{"formula": "InGaZnO4 (amorphous, quench rate = 270 K/ps)", "case": "In atom (with a share of the trapped electrons; neighbours O at 2.17, 2.25 and 2.48 Å; nearest metal Zn at 2.65 Å; 3.49 Å from the defect) at interstitial H (charge -1; as a hydroxyl; nearest metals Ga at 2.5 Å, Zn at 2.6 Å, Zn at 2.7 Å, In at 2.7 Å and Zn at 2.8 Å)", "xc": "r²SCAN", "remark": "such values missed their lab check, which had only other elements; a learned potential made the glass; it may ionize in a larger cell; metals trap two of the electrons, and in HSE06 such forms are almost never as stable as charge +1; includes a lasting rearrangement of the glass; the sign means little, as η is near 1", "¹¹⁵In NMR quadrupolar coupling parameter C_Q [MHz]": 357, "quadrupolar asymmetry parameter ηQ": 0.93}